Computed values

1. amorphous InGaZnO4 quenched at 270 K/ps, O atom (neighbours Zn at 1.92 Å (which has 5 O), Zn at 1.97 Å (4 O), In at 2.02 Å (5 O); 3.97 Å from the defect) at an O vacancy holding one H (charge -1; as H on metal; the missing O was bonded to 1 In, 1 Ga and 1 Zn; nearest metals Zn at 1.5 Å, Ga at 2.0 Å, In at 2.8 Å, In at 3.2 Å and Ga at 3.3 Å): HSE06 ΔSCF on r2SCAN geometries (remark: not checked against measurements; a learned potential made the glass; it may ionize in a larger cell; metals trap two of the electrons, and in HSE06 such forms are almost never as stable as charge +1; without the cell's charged background, about 0.2 eV higher per unit of positive charge) core-level O 1s binding-energy shift (relative to its element's mean in the defect-free film) -0.70 eV